A 2D slab of paraguanajuatite (Bi$_2$Se$_3$) (3 layers) was studied in vdW-DF, where its ionization potential equals 5.57 eV.

Within PW91, a (001)-oriented surface of γ-LiAlO$_2$ (9.4 Å film) is found to have an ionization potential of 6.39 eV.

Within PW91, a (0001)-oriented surface of alpha-quartz SiO$_2$ (10.9 Å film) is found to have an ionization potential of 8.16 eV. In experiments on SiO2 (amorphous), the ionisation energy is 9.4 eV.

A (11$\bar{2}$0)-oriented surface of rhombohedral InGaSbAs in R3m, #160 (8.8 Å film) was studied in PBE+D3(BJ), where its ionization potential equals 4.65 eV.